{"formula": "H-passivated Si(100)-(2×1), each dimer atom bonded to one H", "case": "reaction Si-H* + MoCl5 → Si-Cl* + MoHCl4 (ligand's swap with surface hydrogen), A = 1.18 nm² per surface cell", "xc": "transition-state theory on HSE06-D3(BJ)//r2SCAN+rVV10", "remark": "not checked against measurements", "log10 of the rate constant in s⁻¹ from the adsorbed state at 400 °C": 7.0}
{"formula": "OH-terminated α-cristobalite SiO₂(101), 4.9 single SiOH/nm²", "case": "reaction O-WF5* + NH3 → O-WF4(NH2)* + HF (co-reactant's ligand exchange; following O-H* + WF6 → O-WF5* + HF; the grafted W is bonded to one O of the surface), A = 1.63 nm² per surface cell", "xc": "transition-state theory on r2SCAN+rVV10", "remark": "this method missed its lab check on barriers; a higher saddle may lie on the way; a lower path may exist; the products lie above the transition state", "log10 of the rate constant in s⁻¹ from the adsorbed state at 300 °C": 3.0, "log10 of the rate constant in s⁻¹ from the adsorbed state at 400 °C": 4.4}